Simulation summary

[PBEsol] MnFeZn₄ (P4/mmm, tetragonal), uniaxial strain ∥ [100]: +1.6% (remark: without LO-TO splitting): top optical phonon = 251 cm⁻¹
[PBEsol] ZrAuGa (P6₃mc, hexagonal): density of states within about 0.2 eV of the Fermi level = 0.318 states/eV per atom, shear modulus (Hill average) = 68.89 GPa, Young's modulus (Hill average) = 177.0 GPa, elastic constant C11 = 247.8 GPa, elastic constant C12 = 122.5 GPa, elastic constant C13 = 82.66 GPa
[HSE06] TiMnRhGe (F4̄3m, cubic), ε_biax = -0.8% in the (001) plane: density = 8.964 g/cm³, mean distance to the nearest neighbour = 2.559 Å, shortest distance from Ge to its first shell of neighbours = 2.559 Å, longest distance from Ge to its first shell of neighbours = 2.559 Å, strain normal to the (001) plane = 0.599 %
[r2SCAN] Al₅P₄Sb (Imm2, orthorhombic): hole mass (harmonic mean over directions) = 0.348 m_e
[LDA] CdAl₂Te₄ (P4̄2m, tetragonal): volume = 30.5 Å³ per atom
[PBEsol] CaIrAl₄Si₂ (P4/mmm, tetragonal): energy of formation = -0.54 eV per atom
[HSE06] Tl₂CaGeS₄ (I4̄2m, tetragonal): energy of formation = -0.85 eV per atom
[PET-OMat-S+D3(BJ) (machine-learned potential)] Cd₃Zn₂SeTe₄ (I4̄m2, tetragonal): bulk modulus = 45 GPa
[PBEsol] RuSn₂ (I4/mcm, tetragonal), ε_biax = +2% in the (110) plane (remark: without LO-TO splitting): top optical phonon = 221 cm⁻¹
[MACE-MPA-0 (machine-learned potential)] NiAu₄Ag (P4/mmm, tetragonal), [100]–[001] shear strain: +1.5%: energy relative to the unstrained cell = 0.480 meV/atom, shear stress = 0.609 GPa
[DD-RSH-CAM+SOC] Y₆MoO₁₂ (R3̄, rhombohedral), [112̄0]–[11̄00] shear strain: +1.5%: calculated band gap = 4.77 eV
[N12] LaPd₂Al (Pmmn, orthorhombic) (remark: doubtful): density of states within about 0.2 eV of the Fermi level = 0.625 states/eV per atom